Compound & Symmetry & System & Method & Result \\
\hline
(101) facet of SiO$_{2}$ in the α-cristobalite phase capped with 4.9 F per nm² & - & surface F atom (bonded to Si, and to Al of the adsorbate; 0.5 Å below the adsorbate-free surface's top heavy atom) beside intact adsorbed AlMe2Cl, surface coverage 0.61 nm⁻² & r2SCAN+rVV10 & d(F–Si) 1.62 Å; length of the F-Al bond to the adsorbed species 2.12 Å \\
diamond cubic Si & Fd-3m & Zn on Si's site next to interstitial F, charge +1, C1 symmetry & PBEsol at r2SCAN's lattice & d(F–Si) at the defect (64-atom host supercell, 1 k-point) 1.662 Å \\
4H-SiC & - & nearest-neighbor P$_{C}$–F$_{C}$ pair, polytype 4H, defect charge +1, local symmetry C1 & HSE06 at r2SCAN's lattice & length of the defect's F-Si bond 1.630 Å \\